Computed values

DFT (r2SCAN) predicts that interstitial H near the interface of GeO2 on Ge(111) (2.2 Å into the amorphous GeO2 from interface 1, bonded to 1 O at charge +1, bonded to 1 O at charge -1) (remark: one site in one model; one charge is only metastable; the H stays a proton, with its electrons on the stack's own atoms; the same calculation in HSE06 missed its lab check) has a +1/0 CTL with respect to the VBM of Ge of 0.52 eV, a +1/-1 CTL with respect to the VBM of Ge of 0.41 eV and a 0/-1 CTL with respect to the VBM of Ge of 0.30 eV.